Computed values

Within PBE0-D3(BJ)//ωB97X-D3(BJ), the gas-phase dissociative ionization e⁻ + MgCl(NEt2) → Mg(NEt2) + Cl⁺ + 2 e⁻ (remark: not checked against measurements) is found to have a thermochemical threshold at 0 K of 17.77 eV.

Within B2GP-PLYP-D3(BJ)//ωB97X-D3(BJ), the gas-phase dissociative electron attachment e⁻ + NHtBu → NtBu + H⁻ (parent molecule: tert-butylaminyl radical) (remark: not checked against measurements) is found to have a thermochemical threshold at 0 K of 3.07 eV.

Within B2GP-PLYP-D3(BJ)//ωB97X-D3(BJ), dissociative ionization of gas-phase VBr2 by electron impact to give VBr⁺ + Br + 2e⁻ (remark: not checked against measurements) is found to have a thermochemical threshold at 0 K of 11.46 eV.

the gas-phase DEA reaction AsO(OH) + e⁻ → As(OH)⁻ + O was studied in r²SCAN-D4//ωB97X-D3(BJ) (remark: not checked against measurements), where its thermochemical threshold at 0 K equals 4.85 eV.

the gas-phase dissociative electron attachment e⁻ + Hf(NMe2)(OH)2 → Hf(OH)2 + NMe2⁻ was studied in r²SCAN-D4//ωB97X-D3(BJ) (remark: not checked against measurements), where its thermochemical threshold at 0 K equals 3.72 eV.

the gas-phase dissociative electron attachment e⁻ + GeEtCl3 → GeCl3⁻ + C2H5 was studied in r²SCAN-D4//ωB97X-D3(BJ) (remark: not checked against measurements), where its thermochemical threshold at 0 K equals -0.78 eV.

Within PBE0-D3(BJ)//ωB97X-D3(BJ), the gas-phase dissociative ionization e⁻ + SiMe3Et → SiMe3⁺ + C2H5 + 2 e⁻ (remark: not checked against measurements) is found to have a thermochemical threshold at 0 K of 9.81 eV.

Within ωB97M-V//ωB97X-D3(BJ), the GaH(PH3) + H⁺ + 2e⁻ channel in the electron ionization of gas-phase GaH2(PH3) (remark: not checked against measurements) is found to have a thermochemical threshold at 0 K of 15.28 eV.